Task: estimate the DFT (PBEsol) result for a (001) surface slab of CoAl2 (~8 Å thick, outermost Al replaced by Ru).
Answer: electron work function 4.57 eV

Task: estimate the PET-OMAD-S (machine-learned potential) result for the (010) AgAl3 surface [P2/c, no. 13] (slab thickness = 11.5 Å).
Answer: surface energy σ 0.90 J m⁻²

Task: estimate the HSE03 result for beta-silicon nitride [P63/m, no. 176].
Answer: theoretical largest energy gap near the Fermi level 5.443 eV and theoretical HOMO-LUMO gap 5.443 eV
In the lab, Si3N4 (amorphous) shows a band gap of 5.0 eV (stoichiometric).

Task: estimate the DFT (PBE) result for the (100) La4N2S3 surface [Pnnm, no. 58] (slab thickness = 13.6 Å) (remark: doubtful: the cells may differ in a second way, such as a distortion that only some of them made, so their differences needn't come from the stated change).
Answer: surface energy σ 1.01 J m⁻²

Q: What does DFT (r2SCAN) give for Mg2SiGeAs4 [I-4, no. 82]?
A: The density is 3.884 g/cm³, the mean nearest-neighbor separation is 2.432 angstrom, the a is 5.934 angstrom, the unit cell dimension c is 10.90 angstrom, the mean nearest-neighbour (NN) distance of germanium for a coordination number of 4 is 2.441 angstrom and the mean nearest-neighbour (NN) distance of silicon for a coordination number of 4 is 2.359 angstrom.

Q: What does PET-OMAD-S (machine-learned potential) give for the (110) IrInBi surface [F-43m, no. 216] (slab thickness = 9.1 Å)?
A: The surface energy σ is 0.83 J m⁻².

Q: What does DFT (PBEsol) give for thallium indium disulfide-III?
A: The ΔHf is -0.55 eV per atom.

Task: estimate the HSE06@PBE result for a germanium atom occupying a boron lattice site (Ge_B) in a sheet of BN (boron nitride) (1 of 16 replaced) (remark: doubtful).
Answer: E_vac − E_VBM 5.79 eV

Task: estimate the DFT (r2SCAN) result for TlBiSeTe [R3m, no. 160] (remark: doubtful: it includes the strain energy of another functional's geometry).
Answer: ΔHf -0.42 eV per atom

Task: estimate the DFT (LDA) result for an atomically thin sheet of Hf2TeSe3 [P-3m1, no. 164] (2 layers thick).
Answer: theoretical energy band gap 0.00 eV

Task: estimate the DFT (PBEsol) result for HfCoNiSi2 [I-4m2, no. 119].
Answer: cell volume per atom 13.1 A^3/atom

Task: estimate the PET-MAD-S 1.6 (machine-learned potential) result for Al3Ga5N8 [I-4m2, no. 119].
Answer: ΔHf -1.03 eV per atom

Task: estimate the HSE06@PBE result for Te8S [C2, no. 5].
Answer: theoretical lowest direct bandgap 0.542 eV

Q: What does PW91 give for the (11-20) PdPtTe2 surface [R3m, no. 160] (slab thickness = 8.0 Å)?
A: The electron work function is 4.84 eV.

Task: estimate the DFT (PBE) result for the (11-20) GdAgS2 surface [R3m, no. 160] (slab thickness = 8.8 Å).
Answer: E_vac − E_VBM 4.73 eV

Q: What does DFT (LDA) give for a fluorine atom occupying a carbon lattice site (F_C) (4-fold site) in a sheet of Pb3SiC2 (1 of 8 replaced) (remark: doubtful)?
A: The electron work function is 4.93 eV.

Q: What does GFN1-xTB (tight binding) give for Co2NiRuSi8 [P4/mmm, no. 123] (remark: doubtful: it relaxed to a cell whose proportions differ from the given one's by over 8%)?
A: The cell volume per atom is 14.7 A^3/atom.

Task: estimate the DFT (PBE) result for a neutral magnesium self-interstitial (Mg_i) in MgSc [R-3m, no. 166] (supercell size: 32 atoms, chemical potential limit: Sc-rich) (remark: doubtful: it includes the strain energy of another functional's geometry).
Answer: formation energy 1.95 eV

Q: What does DFT (r2SCAN) give for a neutral sulfur antisite on the germanium site (S_Ge) in a sheet of GeS (germanium monosulfide) (supercell size: 32 atoms, chemical potential limit: S-rich)?
A: The formation energy is 1.19 eV.

Q: What does PBE+D3(BJ) give for Zn substituting for Au in AuBr [P42/ncm] (under -1.6% of biaxial strain in the (001) plane, 1 in 16) (remark: doubtful: the moment doesn't fit the electron count, so bands are partly filled on this k-mesh)?
A: The total spin magnetic moment of the cell is 0.548 Bohr magnetons and the maximum atom-resolved spin moment is 0.098 Bohr magnetons.

Q: What does PBE+D3(BJ) give for As4SeS5 [Cm, no. 8]?
A: The density is 4.285 g/cm³, the mean nearest-neighbor separation is 2.403 angstrom, the a is 12.96 angstrom, the unit-cell edge length b is 3.605 angstrom, the unit cell dimension c is 8.986 angstrom and the β (conventional cell) is 95.64 deg.

Task: estimate the SevenNet-l3i5 (machine-learned potential) result for SrBi2O6 [P-31m, no. 162].
Answer: elastic tensor component C44 28.36 GPa, Voigt-Reuss-Hill Poisson ratio ν_VRH 0.301, polycrystalline longitudinal elastic wave velocity vl 4.048 km s⁻¹, polycrystalline transverse sound velocity 2.161 km s⁻¹ and θD^el 281.0 K

Q: What does DFT (PBE) give for a nitrogen atom occupying an oxygen lattice site (N_O) in Ag2PbO2 (silver plumbite) [C2/c, no. 15] (25% N doping)?
A: The a is 8.804 angstrom, the unit-cell edge length b is 9.239 angstrom, the unit cell dimension c is 6.205 angstrom, the average distance from the impurity site to the 4 nearest atoms is 2.203 angstrom and the per-atom volume change ΔV/V0 is 0.525 %.

Task: estimate the DFT (PBE) result for a neutral Mo vacancy in MoSi2 [Fmmm] (under +0.75% of biaxial strain in the (110) plane, 27-atom cell, Si-rich).
Answer: formation energy 2.35 eV